Calculated properties

compound	symmetry	case	method	remark	E<sub>form</sub> [eV]
cubic LuF<sub>3</sub>	Pm-3m	neutral missing lutetium atom, 32-atom cell, Lu-rich growth conditions	HSE06 hybrid DFT	-	21.1
Sr3Pt4Zn4	I-42m	neutral C interstitial, 33-atom cell, from the pure elements	DFT (PBEsol)	doubtful	2.0
CoNi2Cu3Al6	Cmmm	neutral Ni-on-Cu antisite (next to 8 Al, 3 Cu and 3 Ni), 24-atom cell, from the pure elements	HSE06 hybrid DFT	doubtful: it includes the strain energy of another functional's geometry	-1.0
monoclinic Ta<sub>4</sub>IrC<sub>2</sub>	P2<sub>1</sub>/m	neutral missing tantalum atom (15-fold site), vs. pure elements, 28 atoms/cell	DFT (PBEsol)	-	3.9
monoclinic MgZn<sub>2</sub>S<sub>2</sub>Se	Cm	neutral sulfur antisite on the selenium site, vs. pure elements, 36 atoms/cell	DFT-LDA	doubtful: it includes the strain energy of another functional's geometry	-0.4
rhombohedral LaHCl<sub>2</sub>	R3m	neutral interstitial copper, vs. pure elements, 28 atoms/cell	HSE06+D3(BJ)	doubtful: it includes the strain energy of another functional's geometry	3.1
Rb2PbTe2	Ibam	neutral Pb vacancy, 30-atom cell, from the pure elements	HSE06 hybrid DFT	doubtful: it includes the strain energy of another functional's geometry	1.1
triclinic BaSc<sub>2</sub>Se<sub>4</sub>O<sub>12</sub>	P-1	neutral scandium self-interstitial, vs. pure elements, 38 atoms/cell	HSE06 hybrid DFT	-	-2.5
ScZn3GaO6	R3m	neutral O vacancy (site 1 of 6), 33-atom cell, from the pure elements	HSE06 hybrid DFT	-	4.4
orthorhombic W<sub>3</sub>Ti<sub>5</sub>Si<sub>8</sub>	Pmm2	neutral missing silicon atom (site 3 of 4), vs. pure elements, 32 atoms/cell	r2SCAN+D3(BJ)	-	2.8
Heusler ZrAu<sub>2</sub>In	-	neutral zirconium antisite on the indium site, vs. pure elements, 32 atoms/cell	N12	doubtful: it includes the strain energy of another functional's geometry	0.2
tetragonal Mg<sub>8</sub>In	I4/mmm	neutral interstitial oxygen, 27-atom cell, Mg-rich growth conditions	r2SCAN meta-GGA	-	-4.2